Computed values

r2SCAN predicts that the 121Sb Mössbauer spectrum of RhSbS3 in Pnma has a chemical isomer shift of antimony with respect to InSb of -5.41 mm/s, a quadrupole coupling eQV_zz at the Sb site of 10.84 mm/s, an antimony electric field gradient (V_zz) of -24.7 ×10²¹ V/m² and a η_Q(Sb) of 0.14.
r2SCAN predicts that the 121Sb Mössbauer spectrum of tripod kagome Gd3Mg2Sb3O14 has a chemical isomer shift of antimony with respect to InSb of 8.22 mm/s, a quadrupole coupling eQV_zz at the Sb site of 6.74 mm/s, an antimony electric field gradient (V_zz) of -15.4 ×10²¹ V/m² and a η_Q(Sb) of 0.23.
r2SCAN gives the 121Sb Mössbauer spectrum of Pd6SbAs2 in C2/m a chemical isomer shift of antimony with respect to InSb of 0.97 mm/s, a quadrupole coupling eQV_zz at the Sb site of 5.84 mm/s, an antimony electric field gradient (V_zz) of -13.3 ×10²¹ V/m² and a η_Q(Sb) of 0.42.
r2SCAN predicts that the 121Sb Mössbauer spectrum of PtSbSe in P3m1 has a chemical isomer shift of antimony with respect to InSb of -1.92 mm/s, a quadrupole coupling eQV_zz at the Sb site of -3.41 mm/s, an antimony electric field gradient (V_zz) of 7.77 ×10²¹ V/m² and a η_Q(Sb) of 0.00.
r2SCAN+rVV10 predicts that the 121Sb Mössbauer spectrum of Na3Ca2EuBiSb2 in Amm2 has a chemical isomer shift of antimony with respect to InSb of 1.48 mm/s, a quadrupole coupling eQV_zz at the Sb site of 1.09 mm/s, an antimony electric field gradient (V_zz) of -2.48 ×10²¹ V/m² and a η_Q(Sb) of 0.39.
r2SCAN+rVV10 predicts that the 121Sb Mössbauer spectrum of Ba2PtSbN in P4/mmm has a chemical isomer shift of antimony with respect to InSb of 0.14 mm/s, a quadrupole coupling eQV_zz at the Sb site of -15.79 mm/s, an antimony electric field gradient (V_zz) of 36.0 ×10²¹ V/m² and a η_Q(Sb) of 0.00.
r2SCAN gives the 121Sb Mössbauer spectrum of Sm4GaSbS9 in Aea2 a chemical isomer shift of antimony with respect to InSb of -4.50 mm/s, a quadrupole coupling eQV_zz at the Sb site of 11.35 mm/s, an antimony electric field gradient (V_zz) of -25.9 ×10²¹ V/m² and a η_Q(Sb) of 0.67.
r2SCAN gives the 121Sb Mössbauer spectrum of NiSbAs in P2/m a chemical isomer shift of antimony with respect to InSb of -0.71 mm/s, a quadrupole coupling eQV_zz at the Sb site of -5.29 mm/s, an antimony electric field gradient (V_zz) of 12.1 ×10²¹ V/m² and a η_Q(Sb) of 0.83.
r2SCAN gives the 121Sb Mössbauer spectrum of K2Sb(SO4)F3 in P2_12_12_1 a chemical isomer shift of antimony with respect to InSb of -6.00 mm/s, a quadrupole coupling eQV_zz at the Sb site of 14.24 mm/s, an antimony electric field gradient (V_zz) of -32.5 ×10²¹ V/m² and a η_Q(Sb) of 0.10.
r2SCAN predicts that the 121Sb Mössbauer spectrum of PdPtSb in P4/nmm has a chemical isomer shift of antimony with respect to InSb of 0.66 mm/s, a quadrupole coupling eQV_zz at the Sb site of 4.72 mm/s, an antimony electric field gradient (V_zz) of -10.8 ×10²¹ V/m² and a η_Q(Sb) of 0.00.
r2SCAN predicts that the 121Sb Mössbauer spectrum of InSbS4 in Imma has a chemical isomer shift of antimony with respect to InSb of 2.76 mm/s, a quadrupole coupling eQV_zz at the Sb site of 3.63 mm/s, an antimony electric field gradient (V_zz) of -8.29 ×10²¹ V/m² and a η_Q(Sb) of 0.08.
r2SCAN predicts that the 121Sb Mössbauer spectrum of MnSb2O6Se in C2/c has a chemical isomer shift of antimony with respect to InSb of -5.04 mm/s, a quadrupole coupling eQV_zz at the Sb site of 14.77 mm/s, an antimony electric field gradient (V_zz) of -33.7 ×10²¹ V/m² and a η_Q(Sb) of 0.27.
r2SCAN predicts that the 121Sb Mössbauer spectrum of YbIrSb in Pnma has a chemical isomer shift of antimony with respect to InSb of 2.36 mm/s, a quadrupole coupling eQV_zz at the Sb site of -4.39 mm/s, an antimony electric field gradient (V_zz) of 10.0 ×10²¹ V/m² and a η_Q(Sb) of 0.06.
r2SCAN gives the 121Sb Mössbauer spectrum of MgRu2Sb in Fm-3m a chemical isomer shift of antimony with respect to InSb of 4.20 mm/s and a quadrupole coupling eQV_zz at the Sb site of 0.00 mm/s.
r2SCAN predicts that the 121Sb Mössbauer spectrum of Sr2Pt4Zn3Sb in P-4m2 has a chemical isomer shift of antimony with respect to InSb of 1.35 mm/s, a quadrupole coupling eQV_zz at the Sb site of 1.85 mm/s, an antimony electric field gradient (V_zz) of -4.21 ×10²¹ V/m² and a η_Q(Sb) of 0.00.
r2SCAN predicts that the 121Sb Mössbauer spectrum of Sc4GeSbTe2 in P2/m has a chemical isomer shift of antimony with respect to InSb of 1.48 mm/s, a quadrupole coupling eQV_zz at the Sb site of 0.33 mm/s, an antimony electric field gradient (V_zz) of -0.74 ×10²¹ V/m² and a η_Q(Sb) of 0.53.